Computed values

crystal & space group & case & functional & remark & result \\
\hline
Sn3Pu & Pm-3m & - & PBEsol+SOC & not the ground state & DOS within ~0.2 eV of E_F 1.524 states/eV per atom; max. atomic spin moment m_s 4.680 Bohr magnetons; highest atom-resolved orbital moment m_L in absolute value 2.131 Bohr magnetons \\
Al5InN5Sb & P3m1 & - & rev-vdW-DF2 & - & formation energy from the elements -1.21 eV atom⁻¹ \\
BaHSeBr & P63mc & - & PBEsol & without LO-TO splitting & highest-frequency Γ mode without LO–TO splitting 2350 cm⁻¹ \\
ZnCdMg3SeTe4 & Cm & - & PBEsol & - & K_0 41 GPa \\
Mn3Co4Al & Cmmm & Cmmm order with 42% unlike pairs & PBEsol & - & DOS within ~0.4 eV of E_F 0.686 states/eV per atom; spin polarisation near the Fermi level 74.58 %; max. atomic spin moment m_s 2.732 Bohr magnetons; energy difference ΔE with respect to the I4/mmm ordered configuration 6.077 meV atom⁻¹ \\
ZnCdS2 & P3m1 & - & SevenNet-0 (machine-learned potential) & - & average volume per atom 23.1 Å^3/atom \\
BeHgGeSe4 & I-4 & - & r2SCAN+D3(BJ) & - & computed E_g (direct) 1.277 eV \\
La2Ni3MnGa4 & P-4m2 & - & PBEsol & - & magnetization M 0.22 Bohr magnetons per atom \\